We ran r2SCAN+rVV10 on polar orthorhombic (Pca21) Hf0.5Zr0.5O2 with Gd on 6.25% of the cation sites and compensating vacancies on 1.56% of the O sites ((111) film at +1% biaxial strain, one quasi-random Hf15Zr15Gd2O63 cell) and found that its average Born effective charge of Gd is 4.03 e, its average Born effective charge of Hf is 5.22 e, its average Born effective charge of Zr is 5.29 e and its average Born effective charge of O is -2.63 e.